{"formula": "SnNiEr", "sg": "Pnma, orthorhombic", "xc": "GGA-PBE", "remark": "4f levels left out", "calculated gap between filled and empty bands at the mesh's k-points, which can be wider than the band gap (0 if under 0.1 eV) [eV]": 0.00}
{"formula": "Zr3Si5C8", "sg": "P3m1, trigonal", "case": "uniaxial strain ∥ [0001]: +1%", "xc": "SevenNet-l3i5 (machine-learned potential)", "volume [Å³/atom]": 12.9}
{"formula": "Cd3SeTe2", "sg": "P3m1, trigonal", "case": "uniaxial strain ∥ [1-100]: +0.5%", "xc": "GGA-PBE", "lattice constant a [Å]": 4.599, "lattice constant c [Å]": 11.21, "density [g/cm³]": 5.450, "mean distance to the nearest neighbour [Å]": 2.774, "shortest distance from Te to its first shell of neighbours [Å]": 2.839, "longest distance from Te to its first shell of neighbours [Å]": 2.866}
{"formula": "Ge4S2SeTe", "sg": "Pm, monoclinic", "case": "+2% (001) biaxial strain, out-of-plane dimension fixed", "xc": "DFT-LDA", "mean electron mass [m_e]": 0.24}